| compound | space group | system | functional | remark | result |
|---|---|---|---|---|---|
| Hf3ZrC4 | P-6m2 | - | rVV10 | - | mean density of states in a window of roughly ±0.2 eV centred on EF 0.159 states/eV per atom |
| Ni3Ga | Pm-3m | - | HSEsol | - | mean density of states in a window of roughly ±0.4 eV centred on EF 0.251 states/eV per atom; spin polarisation near the Fermi level -10.55 %; highest spin moment of any atom 0.489 μB |
| SrHfP2O8 | C2/m | - | rSCAN | - | theoretical Eg 5.3 eV |
| CaNi3In2 | P6/mmm | - | PBEsol | without LO-TO splitting | highest optical phonon frequency at Γ 268 cm⁻¹ |
| Pt5Zn3 | R-3m | - | optB88-vdW | - | average volume per atom 15 Å^3/atom |
| Al8NP7 | P-4m2 | under 1.5 GPa pressure | r2SCAN | - | min. optical phonon freq. at Γ (imag. as negative) 132.2 cm⁻¹; orientation-averaged phonon thermal conductivity at room temperature 55.55 W/(m·K); lattice thermal conductivity perpendicular to the c axis at room temperature 55.84 W/(m·K); lattice contribution to the c-axis thermal conductivity at room temperature 54.96 W/(m·K); average κL at room temperature (isotopically pure) 55.55 W/(m·K) |
| TaW2Ti | C2/m | - | r2SCAN | - | ΔEf 0.0 eV per atom |
| IrSbAs | P21/c | - | PET-OMAD-S (machine-learned potential) | - | Voigt–Reuss–Hill shear modulus 79.10 GPa; VRH Young's modulus 199.4 GPa; Poisson's ratio (Hill) 0.261; longitudinal wave velocity of the polycrystalline aggregate 4.722 km/s; transverse sound velocity vt of the polycrystalline aggregate 2.687 km/s; Debye temperature derived from elastic moduli 329.5 K |
| TiCuZnSn | Pmmm | - | PET-OMAD-S (machine-learned potential) | - | ΔEf -0.2 eV per atom |
| Ba2SrAs2 | P-3m1 | - | AM05 | - | min. optical phonon freq. at Γ (imag. as negative) 70.08 cm⁻¹ |
| strontium metaborate (SrB2O4) | Cccm | - | B3LYP | - | theoretical minimum direct energy gap 6.882 eV; Voigt–Reuss–Hill shear modulus 55.40 GPa; VRH Young's modulus 139.6 GPa; Poisson's ratio (Hill) 0.260; longitudinal wave velocity of the polycrystalline aggregate 6.777 km/s; transverse sound velocity vt of the polycrystalline aggregate 3.859 km/s |
| ordered Mg0.75Zn0.25O | C2/m | under biaxial strain of -1.6% in the (010) plane | PET-OMat-S (machine-learned potential) | - | average volume per atom 10 Å^3/atom |
| Ti3Mo3IrCu | R3 | - | N12 | - | mean density of states in a window of roughly ±0.2 eV centred on EF 0.786 states/eV per atom |
| KVOBr3Cl | P1 | under biaxial strain of -0.75% in the (001) plane | r2SCAN | - | min. optical phonon freq. at Γ (imag. as negative) 55.01 cm⁻¹ |
| delafossite LaCuO2 | - | - | r2SCAN | - | mean high-frequency relative permittivity 4.569; static refractive index n(0) averaged over directions 2.138; refractive index difference ne − no -0.137 |
| K2S2O5 | P21/m | under biaxial strain of -0.75% in the (001) plane | PET-MAD-S 1.6+D3(BJ) (machine-learned potential) | without LO-TO splitting | highest optical phonon frequency at Γ 1157 cm⁻¹ |
| TiCrN | P4/nmm | - | optB86b-vdW | - | average volume per atom 10 Å^3/atom |
| SrAgLiGe2 | I-4m2 | - | PET-OMat-S (machine-learned potential) | - | average volume per atom 22 Å^3/atom |
| HfZrPtS6 | P3m1 | - | LDA | - | me* 0.58 mₑ |
| Rb2HgGeSe4 | I-4 | - | LDA | - | orientationally averaged effective hole mass (harmonic average) 0.526 mₑ |
| rhenium nitride tetrachloride (ReNCl4) | I4 | - | r2SCAN+rVV10 | without LO-TO splitting | highest optical phonon frequency at Γ 1045 cm⁻¹ |
| WCo3Al2 | P4/mmm | - | r2SCAN | - | average volume per atom 12 Å^3/atom |
| GeSi7 | Pmm2 | +1% uniaxial strain along [001] | GAM | - | E(ε) − E(0) 0.689 meV atom⁻¹; longitudinal stress in uniaxial tension (+) or compression (−) 1.341 GPa |
| Na3La3S3Te2Se | Cm | - | r2SCAN | - | ΔEf -1.9 eV per atom |